crystal & space group & functional & calculated band gap [eV] \\
\hline
InZrSc2 & Pmm2 & DFT (PBEsol) & 0.0 \\